Calculated properties

Crystal; System; Functional; Remark; Thermodynamic threshold (T = 0 K) [eV]
gas-phase ion-pair formation e⁻ + AlMe(nPr) → AlMe⁺ + nPr⁻ + e⁻; -; ωB97M-V//ωB97X-D3(BJ); not checked against measurements; 9.34
gas-phase dissociative ionization e⁻ + B(allyl)Me2 → BMe2⁺ + allyl + 2 e⁻; -; r2SCAN-D4//ωB97X-D3(BJ); not checked against measurements; 9.43
gas-phase dipolar dissociation e⁻ + SiF₂(NH₃) → SiF₂⁻ + NH₃⁺ + e⁻; -; r2SCAN-D4//ωB97X-D3(BJ); not checked against measurements; 10.17
negative-ion formation pathway Cu(O₂CH) + e⁻ → O₂CH⁻ + Cu in the gas phase; -; B2GP-PLYP-D3(BJ)//ωB97X-D3(BJ); not checked against measurements; 0.09
gas-phase dissociative electron attachment e⁻ + nOctSH → CH3CH2CH2CH2CH2CH2CH2CHSH⁻ + H; parent molecule: 1-octanethiol; B2GP-PLYP-D3(BJ)//ωB97X-D3(BJ); not checked against measurements; 3.31
gas-phase ion-pair formation e⁻ + RhCp(CO)(NMe3) → RhCp(CO)⁻ + NMe3⁺ + e⁻; -; B2GP-PLYP-D3(BJ)//ωB97X-D3(BJ); not checked against measurements; 7.66
gas-phase dissociative electron attachment e⁻ + SiMe3(CH2Ph) → SiMe3 + CH2Ph⁻; -; PBE0-D3(BJ)//ωB97X-D3(BJ); not checked against measurements; 2.46
gas-phase dissociative ionization e⁻ + Al(SiMe3)Cl → AlCl⁺ + SiMe3 + 2 e⁻; -; ωB97M-V//ωB97X-D3(BJ); not checked against measurements; 10.24
gas-phase dissociative electron attachment e⁻ + SiF3(NEtMe) → SiF2(NEtMe)⁻ + F; -; ωB97M-V//ωB97X-D3(BJ); not checked against measurements; 5.11
dissociative electron attachment to gas-phase AsH₂(SiH₃) forming SiH₃⁻ and AsH₂; -; ωB97M-V//ωB97X-D3(BJ); not checked against measurements; 1.32
gas-phase electron-impact dissociative ionization e + NiI(NH₂) → Ni(NH₂)⁺ + I + 2e; -; r2SCAN-D4//ωB97X-D3(BJ); not checked against measurements; 10.82
ion-pair production in the gas phase (e + SnFBr → SnF⁺ + Br⁻ + e); -; CCSD(T)//ωB97X-D3(BJ); not checked against measurements; 7.42
gas-phase dissociative electron attachment e⁻ + GeMe(OH)2 → GeMe(OH) + OH⁻; -; PBE0-D3(BJ)//ωB97X-D3(BJ); not checked against measurements; 1.17
dissociative electron attachment to gas-phase C₃H₆ forming CH₃⁻ and C₂H₃; parent molecule: propene; PBE0-D3(BJ)//ωB97X-D3(BJ); not checked against measurements; 4.31
reaction NH₂OH(g) + e⁻ → NH₂⁺(g) + OH⁻(g) + e⁻; parent molecule: hydroxylamine; ωB97M-V//ωB97X-D3(BJ); not checked against measurements; 12.08
gas-phase dissociative electron attachment e⁻ + GeMe3(iPr) → GeMe3 + iPr⁻; -; r2SCAN-D4//ωB97X-D3(BJ); not checked against measurements; 3.24
dissociative (e,2e) reaction of gas-phase BH₂F leading to neutral BH₂ and the F⁺ ion; -; B2GP-PLYP-D3(BJ)//ωB97X-D3(BJ); not checked against measurements; 24.58
gas-phase ion-pair formation e⁻ + tBu-dad → (CH3)3CNCHCHNC(CH2)(CH3)2⁺ (rearranged) + H⁻ + e⁻; parent molecule: 1,4-di-tert-butyl-1,4-diazabutadiene; B2GP-PLYP-D3(BJ)//ωB97X-D3(BJ); not checked against measurements; 8.28
gas-phase dissociative electron attachment e⁻ + S(OH)(OEt) → S(OEt)⁻ + OH; -; PBE0-D3(BJ)//ωB97X-D3(BJ); not checked against measurements; 1.49
gas-phase ion-pair formation e⁻ + RhCp(CO)(NCMe) → RhCp(NCMe)⁻ + CO⁺ + e⁻; NCMe: acetonitrile; B2GP-PLYP-D3(BJ)//ωB97X-D3(BJ); not checked against measurements; 16.35
the gas-phase dissociative electron attachment e⁻ + Ti(OiPr) → Ti⁻ + OiPr; -; CCSD(T)//ωB97X-D3(BJ); "not checked against measurements; a ground state's spin is unsure"; 4.10
dissociative electron ionisation of isolated Mo(NH₂)₂ (products: Mo(NH₂), NH₂⁺, 2 e⁻); -; r2SCAN-D4//ωB97X-D3(BJ); "not checked against measurements; a structure keeps a stray imaginary mode"; 14.56
the gas-phase dissociative electron attachment e⁻ + MnF4 → MnF3⁻ + F; -; PBE0-D3(BJ)//ωB97X-D3(BJ); not checked against measurements; -1.03
gas-phase EI fragmentation pathway BBr₃(CO) + e⁻ → [BBr₃]⁺ + CO + 2e⁻; -; B2GP-PLYP-D3(BJ)//ωB97X-D3(BJ); not checked against measurements; 10.39
dissociative attachment process e + GaCl₂ → Cl⁻ + GaCl in the gas phase; -; B2GP-PLYP-D3(BJ)//ωB97X-D3(BJ); not checked against measurements; -1.50
dissociative electron ionisation of isolated SiH₂(CO) (products: SiH₂, CO⁺, 2 e⁻); -; B2GP-PLYP-D3(BJ)//ωB97X-D3(BJ); not checked against measurements; 15.07
the gas-phase dissociative electron attachment e⁻ + WHCl4 → WHCl3⁻ + Cl; -; ωB97M-V//ωB97X-D3(BJ); not checked against measurements; 0.87
ion-pair production in the gas phase (e + ClCO → CCl⁺ + O⁻ + e); -; PBE0-D3(BJ)//ωB97X-D3(BJ); not checked against measurements; 15.00
gas-phase dissociative ionization e⁻ + SnH2(OMe) → SnH(OMe)⁺ + H + 2 e⁻; -; r2SCAN-D4//ωB97X-D3(BJ); not checked against measurements; 9.98
reaction CH₂FCH=CH₂(g) + e⁻ → CHFCHCH₂⁺(g) + H⁻(g) + e⁻; parent molecule: 3-fluoropropene; r2SCAN-D4//ωB97X-D3(BJ); not checked against measurements; 10.56
gas-phase dissociative ionization e⁻ + GeMe(SiH3) → GeMe⁺ + SiH3 + 2 e⁻; -; r2SCAN-D4//ωB97X-D3(BJ); not checked against measurements; 9.39
ion-pair production in the gas phase (e + TeO₂F → TeO₂⁺ + F⁻ + e); -; r2SCAN-D4//ωB97X-D3(BJ); not checked against measurements; 9.98